Calculated properties

1. MgSiF6·6H2O (P21/c): r2SCAN+rVV10 m_h* (11° from c) 8.0 m0, m_h at 11° to the (100) plane normal 39 m0
2. Al₂Ga₂Yb (I4/mmm, #139): r2SCAN meta-GGA imaginary part of the interband dielectric function at 3 eV 20, imaginary part of the interband dielectric function at 5 eV 5.8
3. In₂ZrSc₉ (P4/mmm, #123): r2SCAN meta-GGA theoretical bandgap energy 0.0 eV
4. InSr₄Ge₃ (Pmm2, #25): r2SCAN meta-GGA intraband plasma frequency 2.27 eV, Fermi velocity v_F (rms) 5.23 ×10⁵ m/s, ρ_0 × λ 51.9 ×10⁻¹⁶ Ω m², smallest intraband plasma frequency 0.56 eV, Drude plasma energy (maximum over directions) 3.05 eV, ρλ along the most favorable axis 27.2 ×10⁻¹⁶ Ω m²